Computed values

compound	space group	functional	field gradient Vzz (Au) [×10²¹ V/m²]	field gradient's asymmetry (Au)
CuAuZn2	Pmmn, #59	r²SCAN	-2.53	0.05